Calculated properties

Crystal  System  Functional  Remark  Result
polar o-phase (Pca21) HfO2 (010) film with 2 layers of metal ions and vacuum on both sides  polar axis along c, 2 O per surface replaced by 2 F each, per 26 Å² cell  HSE06 on r2SCAN+rVV10 geometries  not checked against measurements; the film left that phase as it relaxed, and what it became depends on the search; the k-mesh can miss a band edge  ionisation energy (mean of both faces) 8.63 eV; electron affinity (mean of both faces) 2.16 eV; calculated band gap (counting any surface states) 6.5 eV
amorphous In-Ga-Zn oxide (In:Ga:Zn = 2:1:2)  O atom (bonded to 1 In, 1 Ga and 1 Zn; to 1 In, 1 Ga and 2 Zn without the defect; 2.83 Å from the defect) at an O vacancy holding one H (charge +1; as H on metal; the missing O was bonded to 1 In, 1 Ga and 1 Zn; nearest metals Ga at 1.6 Å, Zn at 2.0 Å, In at 2.4 Å, Zn at 3.5 Å and Zn at 3.7 Å)  HSE06 on r2SCAN geometries  such values missed their lab check; a learned potential made the glass  quadrupole coupling C_Q of ¹⁷O 4.41 MHz